DFT results

Calculations on the Σ3 (110) twist grain boundary in rock-salt TiN with r2SCAN + Landauer transport (remark: this method missed its lab check on pure metals' clean boundaries; may not be converged) yield a RA product of 2.80 fΩ m², an electron reflection coefficient R (mean) of 77.9 % and an area-normalised Landauer conductance, G/A of 0.2785 ×10¹⁵ S/m².
With HSE06 on r2SCAN geometries, we obtain for an O atom (bonded to 1 In, 1 Ga and 2 Zn; to 2 In and 1 Ga without the defect; 3.25 Å from the defect) at interstitial H (charge -1; as a hydroxyl; nearest metals Zn at 2.4 Å, Ga at 2.4 Å, Ga at 2.8 Å, Ga at 3.4 Å and Ga at 3.6 Å) in a-InGaZnO4 cooled at a rate of 270 × 10¹² K/s (remark: such values missed their lab check; a learned potential made the glass; metals trap two of the electrons, and in HSE06 such forms are almost never as stable as charge +1; includes a lasting rearrangement of the glass; the sign means little, as η is near 1) a C_Q (e²qQ/h) of ¹⁷O of -4.20 MHz.
With DFT-r2SCAN, we obtain for a Cl_N center in aluminum nitride (global-minimum configuration found for each charge state) (remark: not checked against measurements) an Ω_rel at q = 0 of 12.9 Å3, a dE_f/dε for biaxial strain in the (001) plane, tension positive, q = 0 of -108 meV/% and a slope of defect formation energy vs. axial tensile strain, uniaxial stress in the [100] direction, q = 0 of -39 meV/%.
Calculations on the reaction [C5H13O2Si]* + Ru(chd)(CO)3 → [C5H13O2Si]Ru(chd)(CO)2* + CO (Ru(chd)(CO)3 = tricarbonyl(1,3-cyclohexadiene)ruthenium) at a full inhibitor layer of trimethoxy(propyl)silane (bound by Si(nPr)(OMe)3 + H* → SiC5H13O2* + CH4O; 2.8 per nm²) on non-crystalline SiO2 with 4.1 surface OH groups per square nanometer (supercell area of 1.45 nm²) with ωB97M-V//r2SCAN+rVV10 (remark: not checked against measurements; one patch of a glass that a learned potential made; the slab has a lower form) yield an energy change of reaction from isolated reactants to adsorbed products of 0.73 eV and a ΔE_r for non-interacting reactants going to non-interacting products of 0.87 eV.
With RPBE on rescaled rev-vdW-DF2 geometries, we obtain for substitutional Sn on the Rh site 3.3 Å below the Si-terminated (011) surface of MnP-type RhSi (shortest axis b, longest axis c) (remark: the same calculation in rev-vdW-DF2 missed its lab check on pure metals; a whole plane shifted sideways, so it may depend on the slab's size) an energy to substitute tin for rhodium, with solid α-tin and solid rhodium as reservoirs of 2.99 eV.
Calculations on silicon–carbon bond cleavage by the F⁻ ion in water for SiC or SiCO modeled as the cluster SiF3-CH2SiH3 (microsolvated by 3 extra waters, 1 mol/L etchant, associative route) with ωB97M-V/SMD//B3LYP-D4 (remark: this method missed its lab check; no saddle was found, so a constrained structure stands in for it; in ωB97M-V/SMD it lies below a neighboring minimum, so is no barrier from that side) yield a G_rel of the 1st TS (forming Si–F bond, 25 °C, zero at separated reactants) of 30.7 kJ mol⁻¹.
Calculations on AlMe3 adsorbed on bare α-Al2O3(0001) (0.73 intact molecules per nm²) with r2SCAN+rVV10 (remark: not checked against measurements; at best metastable, as a reacted form is lower in r2SCAN+rVV10) yield an adsorption energy with respect to half a free trimethylaluminium dimer of -3.41 eV.
Calculations on the reaction HCOOH → O2CH* + H* (by O-H scission) on clean (110) surface of tungsten (supercell area of 1.13 nm²) with RPBE//r2SCAN+rVV10 (remark: not checked against measurements) yield an energy change of reaction from isolated reactants to adsorbed products of -1.71 eV.